Calculated properties

a mean-field microkinetic model on r²SCAN+rVV10//rev-vdW-DF2 (worse than guessing on published processes) run on CoSi2 film grown by thermal ALD from successive Co(CO)3(NO), SiCl4 and H2 exposures, in that order, on Co/Si-terminated CoSi2(110), doses: 10 Pa for 2 s then 100 Pa for 10 s then 100 Pa for 10 s, with 5 s purges (remark: this model missed its lab check; the model has no sink for the precursor's carbon, so any that stays limits growth; saturation is unsure, as dense layers rebuild the surface; no growth of CoSi2, with solid Si3N4 favoured; that may be false, as this functional puts deposition too far uphill; not yet steady) finished: net Co growth per cycle at 200 °C = 0.014 atoms/nm², net Si growth per cycle at 200 °C = 0.019 atoms/nm², net Co growth per cycle at 300 °C = 0.043 atoms/nm², net Si growth per cycle at 300 °C = 0.087 atoms/nm²